First-principles data

Formula & Space group & Theory & V/N [Å³ per atom] \\
\hline
Sr2Pd3ZnGa4 & P-4m2 & r2SCAN & 20.0 \\